pristine (0001) facet of α-phase Al2O3, surface Al atom (bonded to 3 O, and to I of the adsorbate; 0.6 Å above the adsorbate-free surface's top heavy atom; one of 2 alike) beside reacted SiH2I2 (split into SiH (on O), H (on Al) and 2 × I (on Al)), adsorbate coverage of 0.73 per nm² | r²SCAN+rVV10 (remark: other products may be lower) | d_min(Al–O): 1.72 Å | longest Al–O bond: 1.86 Å | r(Al_surf–I_ads): 2.50 Å